DFT results

[r²SCAN+rVV10] slab model of the tetragonal HfO2 (112) surface (P42/nmc, free-standing, 8 cation layers), NH3 adsorbed on both surfaces at 1 per 36 Å² each, indexed to lattice parameters 3.6, 3.6 and 5.2 Å (remark: not checked against measurements; it may have no barrier to the lower form; sensitive to the arrangement of H; only metastable): average bond distance d_avg on the higher-vacuum-level face for NH2 coordinated by 1 cation = 2.07 Å, average Bader charge of NH2 bonded to 1 cation on the surface with the higher vacuum level = -0.58 e, mean M–(μ_3-O) bond distance on the face with the higher vacuum energy level = 2.09 Å, average net Bader charge of O with 3 cation neighbors at the face with the higher E_vac = -1.30 e, average bond distance d_avg on the higher-vacuum-level face for OH coordinated by 1 cation = 1.94 Å, average Bader charge of OH bonded to 1 cation on the surface with the higher vacuum level = -0.65 e